Sr2RhTaO6 [I4/m, #87] was studied in DFT (r2SCAN), where its total magnetic moment per atom equals 0.0 μ_B/atom. Within r²SCAN+rVV10, K2MoSe4 [Pnma] is found to have a ρ_calc of 3.77 g/cc and an energy of cohesion of 3.61 eV atom⁻¹. Nb2MoB [Cmcm, #63] was studied in DFT (r2SCAN), where its calculated band gap E_g equals 0.0 eV. Within hybrid DFT (HSE06), Rb2NiF6 [Fm-3m] is found to have a calculated E_g^dir of 4.67 eV. Within hybrid DFT (HSE06), Bi2CdTe4 [R-3m, #166] is found to have a calculated E_g^dir of 0.96 eV. Pd2InTe [Fm-3m, #225] was studied in r²SCAN+rVV10, where its E_f equals -0.2 eV atom⁻¹. Within r²SCAN+rVV10, RbICl [I4/mmm] is found to have a lowest optical phonon frequency at Γ of 26 cm^-1 and a highest Γ-point phonon frequency including LO–TO splitting of 200 cm^-1. Within r²SCAN+rVV10, AgAlGeTe4 [I-4, #82] is found to have an E_f of -0.3 eV atom⁻¹.